Simulation summary

compound & symmetry & case & method & remark & strain normal to the (001) plane [%] \\
\hline
tetragonal Pb₂Hg₃S₅ & I4̄m2, no. 119 & -1% biaxial strain in the (001) plane & PBEsol & - & 1.461 \\
tetragonal WMo₃ & P4/mmm, no. 123 & +1.5% biaxial strain in the (001) plane & PBEsol & - & -1.054 \\
tetragonal LaMn₄Al₈ & I4/mmm, no. 139 & -2.25% biaxial strain in the (001) plane & PBEsol & - & 0.928 \\
orthorhombic Ag₃Cu₃Sn₂ & Pmm2, no. 25 & +1.5% biaxial strain in the (001) plane & PBEsol & - & -2.043 \\
tetragonal Ba₂TiSnO₆ & P4/mmm, no. 123 & +2.4% biaxial strain in the (001) plane & PBEsol & - & -1.447 \\
tetragonal LaLuAl₂O₆ & I4̄2m, no. 121 & -2% biaxial strain in the (001) plane & PBEsol & - & 1.542 \\
tetragonal MnFeNi & I4mm, no. 107 & +0.75% biaxial strain in the (001) plane & PBEsol & - & -3.048 \\
tetragonal TaNbRu₂ & P4/mmm, no. 123 & -1.2% biaxial strain in the (001) plane & PBE & - & 1.481 \\
Ru8CuAl7 & I4/mmm & +1% biaxial strain in the (001) plane & r2SCAN & - & -0.943 \\
tetragonal cadmium ferrite & I4₁/amd, no. 141 & -2% biaxial strain in the (001) plane & PBEsol & - & 2.680 \\
tetragonal dihafnium nitride & P4₂/mnm, no. 136 & +3.6% biaxial strain in the (001) plane & PBEsol & - & -1.647 \\
tetragonal Ta₃Nb₄N₇ & I4/mmm, no. 139 & -3% biaxial strain in the (001) plane & PBE & - & 2.974 \\
tetragonal Sr₂RuTiO₆ & P4/mmm, no. 123 & +0.8% biaxial strain in the (001) plane & PBE & - & -0.494 \\
tetragonal ZrCuSi₂ & P4/nmm, no. 129 & -3% biaxial strain in the (001) plane & r2SCAN & - & 3.066 \\
SnPbO2 & P4mm & -3% biaxial strain in the (001) plane & PBE+D3(BJ) & - & 3.293 \\
Si2GeSn & P-4m2 & +0.75% biaxial strain in the (001) plane & PBE & - & -0.575 \\
Sr2HfSnO6 & I4/m & -3% biaxial strain in the (001) plane & PBEsol & - & 2.007 \\
tetragonal InScN₂ & P4̄m2, no. 115 & -0.5% biaxial strain in the (001) plane & PBEsol & - & 0.726 \\
Sr2MnFeO6 & P4/mmm & +0.75% biaxial strain in the (001) plane & PBEsol & - & -0.514 \\
Ruddlesden-Popper strontium orthostannate & I4/mmm, no. 139 & -0.75% biaxial strain in the (001) plane & PBE & - & 0.491 \\
monoclinic Cu₂TlSe₂O₁₀ & C2/m, no. 12 & -3% biaxial strain in the (001) plane & PBEsol & doubtful & 3.656 \\
NiAl7 & I4/mmm & +1.2% biaxial strain in the (001) plane & PBEsol & - & -0.507 \\
tetragonal hafnium oxide & P4₂/nmc, no. 137 & +1.5% biaxial strain in the (001) plane & LDA & - & -0.591 \\
Ba3TaTi2O9 & P4/mmm & -1% biaxial strain in the (001) plane & r2SCAN & - & 0.769 \\
GeHf5N8 & I-4 & -2% biaxial strain in the (001) plane & PBE & - & 15.97 \\
rutile-type zirconia & - & +1% biaxial strain in the (001) plane & PBEsol & - & -0.629 \\
CuAu-ordered Ga2AsP & P-4m2 & -4.5% biaxial strain in the (001) plane & PBEsol & - & 3.927 \\
HfZrCu2Si4 & P4mm & -1% biaxial strain in the (001) plane & PBE & - & 0.980 \\
BaPb2Sn3O9 & P4/mmm & +3% biaxial strain in the (001) plane & PBE & - & -1.762 \\
W2CrAlN2 & P4mm & -1% biaxial strain in the (001) plane & PBEsol & - & 1.960 \\
tetragonal Y₂RhZn & P4/mmm, no. 123 & +1.5% biaxial strain in the (001) plane & PBE & - & -1.489 \\
tetragonal LiAg₂Al & P4/mmm, no. 123 & +1% biaxial strain in the (001) plane & PBE & - & -0.747 \\